Simulation summary

formula; space group; theory; remark; ΔE_mix vs. I4/mmm SrPd2P4 and I4/mmm SrPd2As4 [meV atom⁻¹]
As2P2Pd2Sr; Immm, #71; OFR2; doubtful: the cell and its end members may not have kept one structure; 26.64